Computed values

Formula & Symmetry & Case & Method & Remark & Calculated band gap [eV] \\
\hline
Mn2Co & I41/amd & - & PBEsol+DMFT & not the ground state & 0.00 \\
monoclinic ordered Cd0.4Zn0.6S0.2Se0.8 & C2 & - & HISS & - & 2.46 \\
Y2PdAg & P4/mmm & (110) surface, 14.9 Å film & HISS & - & 0.00 \\
Ta2Pt4Ni3 & C2/m & (001) surface, 15.1 Å film & r2SCAN meta-GGA & - & 0.00 \\
monoclinic BiMnSe3 & P2_1/m & - & mBEEF & - & 0.00 \\
MgY4Te5 & I4/m & - & HSE06 hybrid DFT & - & 0.00 \\
monoclinic Zr2TiS3Se3 & Cm & 2D slab, 1L nanosheet & r2SCAN+D3(BJ) & - & 0.53 \\
tetragonal Hf2RuZn & P4/mmm & - & DFT-LDA & - & 0.00 \\
tetragonal Ti2Nb2MoNi & P4mm & - & vdW-DF-C09 & - & 0.00 \\
Ti4Ru8Sn3Ge & Pm-3m & - & r2SCAN meta-GGA & - & 0.16 \\
cubic AuCuSi & F-43m & - & vdW-DF3-opt1 & - & 0.00 \\
monoclinic NbW4 & C2/m & (110) surface, slab thickness = 8.5 Å & r2SCAN+SOC & - & 0.00 \\
trigonal MnFePdNi & P3m1 & (11-20) surface, slab thickness = 5.1 Å & HSE06 hybrid DFT & - & 0.00 \\
rhombohedral Ba2PtPdGa6 & R-3m & - & HSE06 hybrid DFT & - & 0.00 \\
Ca4PtAu & - & film, in (101) orientation,, approximately 12 Å thick, {111} in cubic notation, with magnesium replacing the outermost calcium & HSE06 hybrid DFT & - & 0.00 \\
InAl2As2Sb & I-4m2 & (100) surface, 8.5 Å film & HSE06 hybrid DFT & - & 1.45 \\